First-principles data

Task: estimate the HSEsol result for the (110) surface of Ta2MoMn (space group P4/mmm) (8.8 Å film).
Answer: electron work function 4.74 eV

Q: What does r2SCAN+D3(BJ) give for Pd5AuCu4 (space group Amm2, orthorhombic) (remark: doubtful: the cell and its end members may not have kept one structure)?
A: The ΔH_mix relative to Au3Cu2 (I4/mmm) and Pd3Cu2 (I4/mmm) is -33.48 meV per atom.

Q: What does PET-OMAD-S (machine-learned potential) give for Ru2GeSi (space group P21, monoclinic)?
A: The volume per atom is 13.5 Å^3/atom.

Task: estimate the MS-PBEl result for the (001) surface of TiCoAl (space group Cmcm) (10.0 Å film) (remark: doubtful: it includes the strain energy of another functional's geometry).
Answer: surface energy σ 2.16 J/m^2

Q: What does HLE17 give for a (0001)-oriented surface of SrAg2S2 (space group P-3m1, trigonal) (20.7 Å thin film) (remark: doubtful: the run may have ended in a false, metastable or unconverged electronic or spin state)?
A: The IP is 5.74 eV.

Q: What does r2SCAN meta-GGA give for a neutral Ti vacancy defect (VTi) (next to 8 Ti) in Ti3Ag2 (space group I4/mmm, tetragonal) (cell size N_atoms = 25)?
A: The density of states within about 0.4 eV of the Fermi energy is 0.906 states/eV per atom.

Task: estimate the r2SCAN meta-GGA result for a neutral Al-on-Mg antisite (AlMg) in MgNi2Al (space group Fm-3m, cubic) (cell size N_atoms = 32).
Answer: mean outward relaxation of the nearest neighbours around the defect -0.068 Å and maximum host-atom displacement 0.068 Å

Q: What does DFT (PBEsol) give for MgHgS2 (space group Cm, monoclinic)?
A: The v_t (polycrystal) is 1.975 km/s and the Debye temperature from elastic wave velocities is 236.6 K.

Task: estimate the DFT (PBEsol) result for Rh substituting for Sr in rock-salt SrO (space group Fm-3m) (1 in 27) (remark: doubtful: a missing or small moment may come from starting with too little spin, or none).
Answer: total magnetic moment per cell 1 μ_B and maximum local spin moment 0.774 μ_B

Q: What does DFT (PBEsol) give for a neutral C vacancy defect (Va_C) (site 1 of 3) in Ti3V3C5N (space group P4/mmm, tetragonal) (cell size N_atoms = 48) (remark: doubtful)?
A: The total magnetic moment per cell is 0.399 μ_B.

Task: estimate the DFT-LDA result for LaAu5 (space group P6/mmm, hexagonal).
Answer: density of states within about 0.4 eV of the Fermi energy 0.534 states/eV per atom

Task: estimate the MACE-MPA-0 (machine-learned potential) result for Mn3Ir2Se8 (space group C2/m) (remark: not the ground state).
Answer: Voigt–Reuss–Hill shear modulus 14.95 GPa, aggregate Young's modulus Y (VRH) 40.00 GPa, highest zone-center phonon frequency of the computed cell 230.4 cm^-1, isotropic Poisson ratio (VRH) 0.337, isotropic aggregate V_P 3.018 km/s and v_t (polycrystal) 1.496 km/s